First-principles data

Crystal & Space group & System & Functional & Remark & ⁶⁷Zn Fermi contact parameter a [MHz] & Axial component (A∥ − A_iso)/2 of the ⁶⁷Zn hyperfine tensor [MHz] \\
\hline
wurtzite ZnO & P63mc & K substituting for Zn, charge 0, spin 1/2, about Cs symmetry, nucleus: Zn with 4 O at 1.93 to 2.04 Å, 2.04 Å from the atom with the most spin, mean of 2 alike & r2SCAN on HSE06 geometries & the isotropic part lacks core polarization & -14.0 & -1.32 \\